Calculated properties

At the PBE level, In₂SbP (P4̄m2) shows a ΔE_mix vs. F4̄3m InP and F4̄3m InSb of 50.55 meV atom⁻¹. According to HSE06, In4Sb3P (P-43m) (remark: doubtful: it includes the strain energy of another functional's geometry) has a ΔE_mix vs. F4̄3m InP and F4̄3m InSb of 37.21 meV atom⁻¹.